Computed values

At the PBEsol on HSE06 geometries level, an interstitial C atom (C_i) in beta-Si3N4 (charge +1, spin 1/2, about C1 symmetry, nucleus: Si with 4 N at 1.71 to 1.91 Å, 2.76 Å from the atom with the most spin) shows a net spin on the atom (in its Voronoi cell) of 0.024 electrons. According to DD-PBE0 on HSE06 geometries, substitutional Co (Co_Si) in Si-I (charge 0, spin 1/2, about C3v symmetry, nucleus: Si with 4 Si at 2.36 to 2.38 Å, 5.92 Å from the atom with the most spin, mean of 6 alike) (remark: not fully relaxed; may be spin-contaminated) has a net spin on the atom (in its Voronoi cell) of -0.008 electrons. According to r2SCAN on HSE06 geometries, the Si–vacancy complex (Si_C–V_C) in 4H-SiC (4H polytype, charge +1, spin 1/2, on the quasi-cubic site of C and the quasi-cubic site of C, about C1 symmetry, nucleus: C with 4 Si at 1.86 to 1.90 Å, 3.78 Å from the atom with the most spin) has a net spin on the atom (in its Voronoi cell) of 0.048 electrons. At the r2SCAN on HSE06 geometries level, Sn on Si's site in alpha-quartz SiO2 (P3221) (charge -1, spin 1/2, about C1 symmetry, nucleus: Sn with 4 O at 1.98 to 2.07 Å, part of the defect and with the most spin) (remark: a lower, rearranged state exists) shows a net spin on the atom (in its Voronoi cell) of 0.437 electrons. According to DFT-HSE06, the F–F complex (F_O–F_O) in m-HfO2 (charge -1, spin 1/2, on the O site with 3 Hf at a mean 2.08 Å and the O site with 3 Hf at a mean 2.08 Å, about C1 symmetry, nucleus: F with 3 Hf at 2.23 to 2.33 Å, 1 F at 2.28 Å and 2 O at 2.53 to 2.54 Å, part of the defect, 2.23 Å from the atom with the most spin) has a net spin on the atom (in its Voronoi cell) of 0.019 electrons and a net p spin on the atom (in its PAW sphere) of 0.004 electrons. According to r2SCAN on HSE06 geometries, a vacancy of Si in HfSiO4 (I41/amd) (charge -1, spin 1/2, about C1 symmetry, nucleus: Hf with 8 O at 2.08 to 2.26 Å, 3.08 Å from the atom with the most spin) has a net spin on the atom (in its Voronoi cell) of 0.004 electrons. According to PBEsol on HSE06 geometries, the O–vacancy complex (O_N–V_N) in sinoite (Si2N2O) (charge -1, spin 1/2, about C1 symmetry, nucleus: Si with 1 O at 1.70 Å, 1 N at 1.88 Å and 2 Si at 2.25 to 2.36 Å, with the most spin) has a net spin on the atom (in its Voronoi cell) of 0.314 electrons. According to DD-PBE0 on HSE06 geometries, a vacancy on the Y sublattice (V_Y) in cubic Y2O3 (Ia-3, cubic) (charge -2, spin 1/2, on the Y site with 6 O at a mean 2.28 Å, about C1 symmetry, nucleus: Y with 6 O at 2.20 to 2.37 Å, 2.29 Å from the atom with the most spin) (remark: this charge is never the stable one) has a net spin on the atom (in its Voronoi cell) of -0.009 electrons.